Computed values

Crystal  Space group  System  Method  Remark  Result
SiCl(CH3)3 on Co(0001)  -  -  r²SCAN+rVV10//rev-vdW-DF2  the same calculation in rev-vdW-DF2 missed its lab check on binding energies  adsorption Gibbs free energy ΔG_ads(T, p) at T = 200 °C and p = 10 Pa, harmonic approximation 0.52 eV; adsorption Gibbs free energy ΔG_ads(T, p) at T = 300 °C and p = 10 Pa, harmonic approximation 0.76 eV; adsorption Gibbs free energy ΔG_ads(T, p) at T = 400 °C and p = 10 Pa, harmonic approximation 0.99 eV
4H-SiC  P63mc  Nb on Si's site, 4H polytype, quasi-cubic (k) Si site, charge +1, no free-carrier scattering, 1e20 defects/cm³, averaged over directions  HSE06 (partly with r²SCAN force constants) + T-matrix and Boltzmann transport  the same calculation in r2SCAN missed its lab check on dopants that give free carriers; the defect's scattering is probably a little low; from a small supercell, whose images affect the defect strongly  reduction in lattice thermal conductivity at room temperature 62 %; additional thermal resistivity at room temperature 3.5 m K/kW
gas-phase dissociative electron attachment e⁻ + SiCl3(Me-amd) → SiCl3 + Me-amd⁻  -  Me-amd: N,N'-dimethylacetamidinato  ωB97M-V//ωB97X-D3(BJ)  not checked against measurements  thermochemical onset at 0 K 2.73 eV
Li-P co-doped wurtzite AlN with 8.33% Li and 8.33% P on the cation sites  -  zero pressure, one Al40Li4P4N48 SQS  GGA-PBEsol  not checked against measurements  unit-cell parameter a 3.110 Å; lattice parameter c 4.960 Å
non-defect O atom near the interface of a-InGa3Zn2O8 with an a-Al2O3 overlayer  -  0.7 Å into the amorphous Al2O3 from interface 1, total charge +1, reaction: O-H → H on another O, sought towards the channel's middle  HISS + transition-state theory with a kT/h prefactor  one path at one site in one model; the reactants have a lower arrangement; not checked against measurements  base-10 logarithm of the zero-point-corrected forward rate in s⁻¹ at 125 °C 8.7; base-10 logarithm of the zero-point-corrected forward rate in s⁻¹ at 400 °C 10.7
Al–Cp bond cleavage in CpAl(N(CH3)2)2* yielding Al(N(CH3)2)2* and surface-bound Cp on the Al/Co termination of CoAl(110)  -  -  optB88-vdW//rev-vdW-DF2  the same calculation in rev-vdW-DF2 missed its lab check  Ea,app (from the gas-phase reactant) -2.78 eV
In-Ga-O in the amorphous phase (In:Ga at. ratio 3:1)  -  O atom (neighbours Ga at 1.84 Å (which has 4 O), In at 2.09 Å (6 O), In at 2.13 Å (5 O); 2.52 Å from the defect) at an O vacancy holding one H (charge +1; as H on metal; the missing O was bonded to 1 In and 2 Ga; nearest metals Ga at 1.7 Å, In at 2.2 Å, Ga at 2.4 Å, Ga at 2.7 Å and Ga at 3.5 Å)  HSE06 ΔSCF on r²SCAN geometries  not checked against measurements; a learned potential made the glass; without the cell's charged background, about 0.2 eV higher per unit of positive charge  O 1s XPS binding energy shift vs. the mean over O atoms in the defect-free film -0.53 eV
Sc-doped rocksalt GaN with 66.7% of the cation sites substituted  -  zero pressure, one Sc32Ga16N48 SQS  GGA-PBEsol  -  unit-cell parameter a 4.397 Å
diamond cubic Si  -  complex of a substitutional Au atom and the F interstitial, charge -1, spin 1/2, about Cs symmetry, nucleus: Si with 4 Si at 2.34 to 2.36 Å, 7.75 Å from the atom with the most spin, mean of 2 alike  PBEsol on HSE06 geometries  a mean over unlike nuclei or directions; sensitive to the k-mesh; the isotropic part lacks core polarization  isotropic part of the ²⁹Si hyperfine tensor -10.3 MHz; ²⁹Si anisotropic HFCC A_aniso (A∥ = A_iso + 2A_aniso) -1.78 MHz
C + Mn system (two neutral atoms in free space)  -  zero of energy at infinitely separated atoms, lowest electronic state obtained  scalar-relativistic LDA  not checked against measurements  potential energy of interaction with the atoms 0.1 Å apart 10756.0 eV; potential energy of interaction with the atoms 0.125 Å apart 7510.3 eV; potential energy of interaction with the atoms 0.15 Å apart 5488.8 eV; potential energy of interaction with the atoms 0.2 Å apart 3162.1 eV; potential energy of interaction with the atoms 0.25 Å apart 1950.4 eV; potential energy of interaction with the atoms 0.3 Å apart 1275.1 eV
InGaZnO4  P2/m  complex of an Al-on-Ga substitution and a vacancy on the O sublattice, row-ordered Ga/Zn, charge state +2, at the O site coordinated to 1 Ga (1.94 Å) and 3 In (2.21–2.23 Å)  r²SCAN  -  mean QTAIM charge q(O) of 2 atoms 3.7 Å from the centre of the defect -1.26 e; net atomic charge from Bader analysis for one O atom 3.8 Å from the center of the defect -1.28 e; mean QTAIM charge q(Zn) of 2 atoms 4.0 Å from the centre of the defect 1.31 e; net atomic charge from Bader analysis for one Ga atom 4.0 Å from the center of the defect 1.89 e
the gas-phase dissociative ionization e⁻ + SiH3Et → SiH2Et⁺ + H + 2 e⁻  -  -  r²SCAN-D4//ωB97X-D3(BJ)  not checked against measurements  thermochemical onset at 0 K 10.90 eV
gaseous ZrCl2Br⁻  -  singlet, anion of: bromodichlorozirconium  ωB97M-V//ωB97X-D3(BJ)  a ground state's spin is unsure; spin-contaminated  relative electronic energy of the triplet (singlet = 0) 0.03 eV
Cu(111) (clean surface)  -  reaction Hf(OiPr)4 → Hf(OiPr)3* + OiPr* (Hf(OiPr)4 = tetraisopropoxohafnium) at a full inhibitor layer of acetylacetone (enol) (bound by Hacac → C5H7O2* + ½ H2; 2.7 per nm²), less one molecule per cell,, supercell area of 1.48 nm²  optB88-vdW//r²SCAN+rVV10  not checked against measurements; from a constrained structure, not a true saddle; the inhibitors move aside, over an unknown barrier  ETS relative to the separated reactants -0.34 eV; activation barrier from the adsorbed state 0.84 eV; ΔETS = ETS(with inhibitor) − ETS(without inhibitor), best site on each surface 0.77 eV
unsupported (001) nanosheet comprising 6 cationic layers of orthorhombic Pca21-HfO2  -  1 × (2 Cl in place of one O) on each side of the 26 Å² cell, polar c-axis, sides named by the as-cut polarization direction  HSE06 on r²SCAN+rVV10 geometries  not checked against measurements; the film left that phase as it relaxed, and what it became depends on the search  slab excess energy over the bulk crystal and isolated HCl and H2O at 0 K, divided by the combined area of both faces 1.047 J m-2; E_rel w.r.t. bulk monoclinic P21/c, HCl(g) and H2O(g) at 0 K 357.8 meV per cation; vacuum level step across the film (positive-polarization side minus negative-polarization side) -0.11 eV
the first intermediate in the aqueous cleavage of the Ge-O bond of Ge(OGeH3)(OH)2-OGeH3 (a cluster model of GeO2) by HF  -  3 further explicit waters, etchant at 1 mol/L, associative path; at this point: adduct  B3LYP-D4/C-PCM  -  r(Ge–O_leaving) 1.877 Å; Ge–F distance to the incoming group 1.899 Å; angle of the new bond relative to the bond to the leaving group 176 deg